DFT results

Calculations on Ti on Hf's site next to interstitial H in monoclinic HfO2 (P21/c) (net spin 1 μB at charge 0 and 0 μB at charge -1, in a metastable form at charge 0) with DFT (r2SCAN) (remark: one charge is never the lowest (negative U); such energies were too low in their lab check) yield a vertical photoionisation energy for electron release from charge state -1 of 4.02 eV.